First-principles data

hybrid DFT (HSE06) predicts that V_Sc-F_O in cubic scandium oxide (Ia-3) (remark: the host may rearrange around F_O–v_Sc(+2); the host may rearrange around F_O–v_Sc(+1)) has a transition level ε(+/2+) measured from the VBM of 0.66 eV and a transition level ε(+/2+) measured down from the CBM of 5.04 eV.